Calculated properties

| crystal | space group | case | functional | mean atomic volume [Å³ per atom] |
|---|---|---|---|---|
| tetragonal TiNaSe2 | No. 119 | - | HSE06 | 25.7 |
| trigonal SnMo3S7Te | No. 156 | +1% uniaxial deformation along [1-100] | r2SCAN+D3(BJ) | 19.9 |